Computed values

When K4ScCr2F12 in Cm is calculated with r2SCAN+U, the average volume per atom is 15 Å3/atom.
We ran r2SCAN+rVV10 on Rb3Mo2I9 in R3m and found that its magnetization M is 0.0 μB/atom.
We ran optB86b-vdW on Au4P2S6 in P-1 and found that its magnetization M is 0.0 μB/atom.
We ran DFT (PBEsol) on RbNaBe2F6 in P21 and found that its magnetization M is 0.0 μB/atom.
When Na2PtH4 in I4/mmm is calculated with the Bethe-Salpeter equation (on r2SCAN's bands), the Eb^BSE (lowest singlet exciton) is 0.699 eV, the energy offset ΔE of the lowest optically bright exciton from the lowest singlet state is 0.000 meV, the total oscillator strength of the lowest bright exciton is 1.86 per nm³, the lowest bright exciton oscillator strength for optimally polarised light is 5.6 per nm³ and the ΔEST is 796.1 meV.
We ran r2SCAN+rVV10 on Li3AgGe in P63/mmc and found that its computed Eg is 0.0 eV.
When CrTe3 in R-3 is calculated with r2SCAN+rVV10, the average volume per atom is 27 Å3/atom.
When YAgTe2 in P-421m is calculated with hybrid DFT (HSE06), the computed smallest direct gap is 1.49 eV.
We ran r2SCAN+U on Fe2O3 in R-3 and found that its max. atomic moment is 3.99 μ_B, its saturation magnetisation μ_0M_s is 1.09 T and its energy of the lowest non-ferromagnetic order relative to the ferromagnetic state is -162 meV per magnetic atom. Experiment gives Fe2O3 (α, corundum, R-3c) an ordered moment of 5 μB (for Fe). Experiment gives Fe2O3 (γ (maghemite)) a saturation magnetisation of 0.503 T (bulk).
We ran DFT (PBEsol) on Ba2CrNpO6 in Fm-3m and found that its E_form is -2.8 eV atom⁻¹.
When BaSnPo2 in R-3m is calculated with DFT (PBE), the mass density is 6.79 g/cm3 and the crystal binding energy relative to isolated atoms is 3.27 eV atom⁻¹.
When Na3FeO2 in Ibam is calculated with DFT (r2SCAN), the magnetization M is 0.0 μB/atom.
We ran r2SCAN+rVV10 on NiFeOF3 in P-1 and found that its magnetization M is 0.5 μB/atom.
We ran r2SCAN+rVV10 on NaBa2Ta3O10 in I-4m2 and found that its mass density is 7.08 g/cm3 and its crystal binding energy relative to isolated atoms is 6.88 eV atom⁻¹.
We ran hybrid DFT (HSE06) on Cu4SiAs3P5 in P-1 and found that its computed Eg is 1.6 eV.
We ran DFT (r2SCAN) on Ba2EuBiO6 in C2/m and found that its average volume per atom is 16 Å3/atom.
When Ba4Fe4O9F2 in C2 is calculated with DFT (r2SCAN), the mass density is 5.97 g/cm3 and the crystal binding energy relative to isolated atoms is 5.38 eV atom⁻¹.
When NiMnSbO6 in C2/m is calculated with DFT (r2SCAN), the computed Eg is 0.0 eV.
When Eu2SiN3H in Immm is calculated with DFT (r2SCAN), the mass density is 7.74 g/cm3, the crystal binding energy relative to isolated atoms is 4.63 eV atom⁻¹ and the density of states at the Fermi energy is 0.62 per eV per atom.
When PrCu2Ge2 in I4/mmm is calculated with DFT (PBE), the shear modulus G is 55.3 GPa and the modulus of elasticity is 139 GPa.
When KNi2S2 in I4/mmm is calculated with DFT (r2SCAN) (remark: the magnetic order is undecided), the magnetization M is 0.6 μB/atom.
When Sr2ScSbO6 in R-3 is calculated with G0W0@r2SCAN (with r2SCAN's spin-orbit coupling added), the computed minimum direct band gap (G0W0+SOC) is 6.64 eV and the computed difference between the direct and fundamental band gaps (G0W0+SOC) is 0.05 eV.
We ran r2SCAN+rVV10 on double perovskite Cs2AgGaBr6 in Fm-3m (gap: HSE06, wavelength: 589, thickness: 500) and found that its computed EP at the smallest direct gap is 0.00 eV.
When FeNi3Be4 in P4/mmm is calculated with DFT (r2SCAN), the magnetization M is 0.0 μB/atom.